Simulation summary

Sr2NiH5 (I4mm), (100) surface, 10.3 Å film
functional: r2SCAN+rVV10
surface energy per unit area: 0.90 J m⁻²

Ni₄Ru₃Mo (Cm), neutral interstitial B, cell size N_atoms = 24
functional: r2SCAN
remark: doubtful: the average over energy may be far from the value at the Fermi level itself, and can even change the other way
density of states N(E) averaged over approximately E_F ± 0.4 eV: 1.157 states/eV per atom